DFT results

amorphous SiO2 with a surface OH density of 4.1 nm⁻², etch step (*O)3SiF + CF4(g) → (*O)2SiF2 + *OCF3 (CF4 breaking the Si-O back bond), at the Si atom initially bonded to one F (1.58 Å) and three O (1.60, 1.61, 1.63 Å), 1.63 Å bond cleaved, 1.45 nm² surface cell / r²SCAN+rVV10 (remark: one patch of a glass that a learned potential made; one site of one small amorphous model; the reference surface relaxed to a lower form; the surface is metastable, as it has a lower form) / Si-F distance at the transition state (a bond that the reaction forms): 1.72 Å / O-C distance at the transition state (a bond that the reaction forms): 2.59 Å / F-C distance at the transition state (a bond that the reaction breaks): 2.50 Å / Si-O distance at the transition state (a bond that the reaction breaks): 1.71 Å
β-Si3N4(0001) with 6.0 F and 6.0 NH per nm², etch step (*N)2SiF2 + CF4(g) → (*N)SiF3 + *N(CF3) (CF4 breaking the Si-N back bond; once the site has reacted with 1 HF; the site also has a dative bond to *NH2), 1.50 nm² cell / r²SCAN+rVV10 / Si-F distance at the transition state (a bond that the reaction forms): 1.76 Å / N-C distance at the transition state (a bond that the reaction forms): 2.52 Å / F-C distance at the transition state (a bond that the reaction breaks): 2.11 Å / Si-N distance at the transition state (a bond that the reaction breaks): 1.97 Å / lower bound on the transition state's imaginary frequency: 226 cm-1